Simulation summary

1. a Si dangling bond (backed by two N and one O) with added NH2 near the interface of Si4O5N2 on Si(001), 4.1 Å into the amorphous Si4O5N2 from interface 1: HSE06 (remark: one site in one model; the site was built around H, so may be tight; a lower structure may be missing; the passivant also bonds to other atoms; not checked against measurements) passivation reaction energy (exothermic negative), exchanging atoms with N$_2$ and H$_2$ gas molecules, Fermi level at mid-gap of silicon -1.29 eV, passivation energy with NH$_3$, releasing 1/2 H$_2$ (negative if exothermic, Fermi level at Si midgap) -0.18 eV